## threefold-coordinated Ga atom with one dangling bond and three As neighbours, near the interface between Al2O3 and In0.5Ga0.5As(110), 1.2 Å into the In0.5Ga0.5As from interface 1, the upper (110) face of In0.5Ga0.5As against Al2O3, total charge +1, reaction: Ga-H + H on an anion → bare Ga + H2
HISS + transition-state theory with a kT/h prefactor results
remark: one path at one site in one model; an end point may not be fully relaxed; the products have a lower arrangement; not checked against measurements
log10 of the zero-point-corrected reverse rate per second (at 125 °C): 9.2
log10 of the zero-point-corrected reverse rate per second (at 400 °C): 11.0

## an O vacancy near the interface of SiO2 on the polar faces of 4H-SiC, 5.2 Å into the amorphous SiO2 from interface 1, the Si face, (0001), of 4H-SiC against SiO2, total charge 0, reaction: Si-Si + a free H atom → Si• + H-Si, or a bridge of H
r2SCAN+rVV10 + transition-state theory with a kT/h prefactor results
remark: one path at one site in one model; more than one step, with one saddle converged; not checked against measurements
log10 of the zero-point-corrected reverse rate per second (at 125 °C): -9.1
log10 of the zero-point-corrected reverse rate per second (at 400 °C): 0.1